DFT (r2SCAN) gives the (110) surface plane of weberite-type TaLa$_{3}$O$_{7}$ in Cmcm, #63 (terminated by half a plane of O, with 2 O and O beneath, from the bulk band edges) an E$_{vac}$ − E$_{CBM}$ of 2.34 eV.
DFT (r2SCAN) gives the (10-10) surface plane of BaGe$_{3}$ in P6$_{3}$/mmc, #194 (Ba-terminated, with Ge beneath) a scalar surface stress ½ Tr f (positive if tensile) of 1.0 N/m.
r2SCAN+U predicts that the (010) surface plane of Ga$_{2}$MnF$_{6}$ in C2/c, #15 (terminated by 2 F, with 2 F beneath) has a specific surface energy of 0.46 J/m².
DFT (r2SCAN) predicts that the (011) surface plane of Rh$_{6}$CrMg$_{5}$ in Immm, #71 (terminated by half a plane of Mg, with Rh, Mg and Rh beneath) has a specific surface energy of 1.88 J/m².
DFT (r2SCAN) predicts that the (112) surface plane of Ga$_{4}$AuPt$_{3}$Sr$_{2}$ in P-4m2, #115 (PtGa-terminated, with Sr$_{2}$PtAuGa$_{2}$ beneath) has an out-of-plane displacement of outer gallium atoms (positive away from the slab centre) of -0.15 Å and an out-of-plane displacement of outer platinum atoms (positive away from the slab centre) of -0.49 Å.
r2SCAN+rVV10 predicts that the (100) surface plane of Bi$_{2}$TlCl$_{7}$ in P-1, #2 (Cl-terminated, with Tl (out of TlCl) and Cl beneath, from the bulk band edges) has an E$_{vac}$ − E$_{CBM}$ of 3.86 eV.
hybrid DFT (HSE06) gives a P–O defect pair (P$_\text{C}$–O$_\text{i}$) in 4H-carborundum a binding energy of the complex (P$_\text{C}^{+}$ + O$_\text{i}^{2-}$ ⇌ (P$_\text{C}$-O$_\text{i}$)$^{-}$, positive = bound) of 0.96 eV.
DFT (r2SCAN) gives the (311) surface plane of CaGeP$_{2}$O$_{8}$ in C2/c, #15 (O-terminated, with half a plane of O and O beneath, from the bulk band edges) an E$_{vac}$ − E$_{CBM}$ of 3.40 eV.
hybrid DFT (HSE06) gives N substituting for S (NS) in Rb$_{2}$GeS$_{3}$ in C2/m, #12 (4g site at (0, 0.26, 0)) a (+/2+) CTL above the VBM of 0.14 eV, a (+/2+) CTL below the CBM of 3.25 eV, a (0/+) CTL above the VBM of 0.38 eV, a (0/+) CTL below the CBM of 3.01 eV, a (-/0) CTL above the VBM of 1.73 eV and a (-/0) CTL below the CBM of 1.66 eV.
DFT (r2SCAN) gives the (111) surface plane of half-Heusler RhScTe (Te-terminated, with Rh beneath, from the bulk band edges) a valence band maximum below the vacuum level of 4.95 eV.
r2SCAN with HSE06 band edges gives a native Sc interstitial (Sc$_\text{i}$) in Sc$_{2}$ZnS$_{4}$ in Fd-3m, #227 (at the allowed chemical potentials that minimize its formation energy) (remark: further charges may be stable) a defect formation enthalpy with the Fermi energy at midgap of -0.67 eV.
DFT (r2SCAN) gives the (001) surface plane of Bi$_{2}$Ba$_{6}$Te$_{3}$O$_{18}$ in Immm, #71 (terminated by 2 O, with BiTeO$_{2}$ beneath, from the bulk band edges) an E$_{vac}$ − E$_{CBM}$ of 3.53 eV.